DFT results

Formula	Case	Theory	Remark	Result
a-InGaZnO₄ at a low density of 4.75 g/cm³	O atom (bonded to 1 In and 3 Zn; 3.56 Å from the defect) at an O vacancy (charge +2; the missing O was bonded to 1 In, 1 Ga and 1 Zn; nearest metals Zn at 2.3 Å, In at 3.3 Å, Ga at 3.3 Å and In at 3.6 Å)	LAK on r2SCAN geometries	such values missed their lab check; a learned potential made the glass	quadrupole coupling C_Q of ¹⁷O -3.57 MHz
amorphous oxide of In and Ga in the atomic ratio 3:1	O atom (bonded to 3 In and 1 Ga at 2.10 to 2.19 Å), quenched, defect-free, sample ID 4	DFT (r2SCAN)	such values missed their lab check; a learned potential made the glass	quadrupole coupling C_Q of ¹⁷O -1.50 MHz; field-gradient asymmetry η 0.71
amorphous oxide with a metal composition of In:Ga:Zn = 3:1:2	O atom (bonded to 2 In and 1 Zn at 1.95 to 2.06 Å), quenched, defect-free, sample ID 7	DFT (r2SCAN)	such values missed their lab check; a learned potential made the glass	quadrupole coupling C_Q of ¹⁷O 4.95 MHz; field-gradient asymmetry η 0.49
amorphous oxide with a metal composition of In:Ga:Zn = 1:3:2	O atom (bonded to 1 Ga and 2 Zn; 3.33 Å from the defect) at an O vacancy holding one H (charge -1; as H on metal; the missing O was bonded to 1 In, 1 Ga and 1 Zn; nearest metals Zn at 1.5 Å, Ga at 1.6 Å, In at 2.4 Å, Ga at 3.1 Å and Zn at 3.3 Å)	DFT (r2SCAN)	such values missed their lab check; a learned potential made the glass; the structure isn't a minimum in HSE06; metals trap two of the electrons, and in HSE06 such forms are almost never as stable as charge +1	quadrupole coupling C_Q of ¹⁷O 5.49 MHz; field-gradient asymmetry η 0.52